Simulation summary

formula & system & theory & remark & mean ICOHP of the intact back bonds to F before the modification (lifted surface Al bonded to 2 F of the added atoms) [eV] & mean ICOHP of the intact back bonds to F after the modification (lifted surface Al bonded to 2 F of the added atoms) [eV] \\
\hline
rearranged form of fluorinated α-Al2O3(1-102), with terminal F and bridging F, after replacing 2.5 O per nm² by 2 F each & 1.22 nm² slab cell & r²SCAN+rVV10 & a rebuilt layer, which a real surface needn't reach; from a provisional projection & -5.02 & -4.75 \\